DFT results

Q: What does PBEsol give for Al2In2S5O (C2, No. 5)?
A: The lattice constant a is 10.73 Å, the lattice constant b is 6.114 Å, the lattice constant c is 6.413 Å, the density is 4.303 g/cm³, the mean distance to the nearest neighbour is 2.249 Å and the β of the conventional cell is 122.5 °.

Task: estimate the PBE result for a neutral H vacancy defect (site 1 of 2) in a sheet of MgH4ZnO4 (20-atom supercell, elemental reference states).
Answer: formation energy 2.7 eV

Task: estimate the LDA result for a (001) slab of Sn2Ni3Cu2 (C2/m, No. 12) (film 9.7 angstroms in thickness).
Answer: density of states within about 0.2 eV of the Fermi level 0.704 states/eV per atom

Q: What does PET-OMat-S (machine-learned potential) give for a (010) slab of BiSb3Se3Te3 (Cm, No. 8) (film 4.2 angstroms in thickness)?
A: The surface energy is 0.1 J/m².

Task: estimate the MACE-MPA-0 (machine-learned potential) result for a neutral Sn vacancy defect (site 3 of 4) in Sn4Si3GeO16 (Imm2, No. 44) (24-atom supercell, elemental reference states).
Answer: formation energy 10.6 eV

Q: What does optB88-vdW give for Ga incorporated on the Ti sublattice in hafnium titanate (HfTiO4) (P2_12_12, No. 18) (1 out of 4)?
A: The net spin moment of the cell is 1 μB and the largest spin moment on one atom is 0.162 μB.

Task: estimate the rev-vdW-DF2 result for molybdenum diselenide (MoSe2) (P2_1/m, No. 11).
Answer: volume 21 Å³ per atom

Q: What does PW91 give for a (10-10) slab of molybdenum monocarbide (MoC) (P6_3/mmc, No. 194) (film 5.0 angstroms in thickness) (remark: doubtful: it includes the strain energy of another functional's geometry)?
A: The surface energy is 2.3 J/m².

Task: estimate the LAK result for Hf6ZrSnO16 (Amm2) (remark: doubtful: it includes the strain energy of another functional's geometry).
Answer: formation energy -3.6 eV per atom

Task: estimate the PBE+D3 result for Cd3ZnCl6Br2 (P3m1, No. 156).
Answer: electron effective mass 0.34 electron masses

Task: estimate the PBEsol result for the (100) surface of TaVN (P4/nmm) (6.1 Å film).
Answer: magnetic moment 0.1 μB per atom

Task: estimate the PBEsol result for a (0001) slab of alpha-quartz silica (P3_121, No. 152) (film 5.5 angstroms in thickness).
Answer: ionization energy 8.5 eV
Experiment gives SiO2 (amorphous) an ionisation energy of 9.4 eV.